Within DFT-r2SCAN, CaSiN2 in P2_1/c, #14 is found to have an elastic constant C46 of -13.3 GPa.
AgGe3Te4 in Pm was studied in r2SCAN+rVV10, where its elastic constant C11 equals 79.7 GPa, its elastic constant C12 equals 35.8 GPa, its elastic constant C13 equals 29.8 GPa, its elastic constant C22 equals 85.1 GPa, its elastic constant C23 equals 41.3 GPa and its elastic constant C33 equals 52.3 GPa.